{"formula": "Ti2ON2", "sg": "P1", "case": "oxygen-on-nitrogen antisite (ON)", "xc": "the study of a defect (r2SCAN, against HSE06's band edges)", "defect formation energy for a midgap Fermi level, minimized over the allowed atomic chemical potentials [eV]": -1.01}